anhydrous lithium hydroxide (LiOH) (#160), uniaxially strained by -3% along [0001] by SevenNet-l3i5 (machine-learned potential) -> energy relative to the unstrained structure 1.937 meV atom⁻¹, uniaxial stress (+ tensile, − compressive) -2.521 GPa
Sc2InGaO6 (#164), +1.5% axial strain along [0001] at fixed cross-section by r²SCANh -> calculated E_gap 3.29 eV
Sc3In2N5 (#166) by PBE -> directional harmonic mean hole mass ⟨1/mh*⟩⁻¹ 0.409 m_e
CuGaW2O8 (#3), ε_biax = -1.5% in the (100) plane by PBEsol -> a 4.674 angstrom, b 5.551 angstrom, lattice parameter c 4.864 angstrom, theoretical density 8.275 g/cm^3, average nearest-neighbor distance 1.885 angstrom, minimum distance from Cu to its nearest neighbors 2.025 angstrom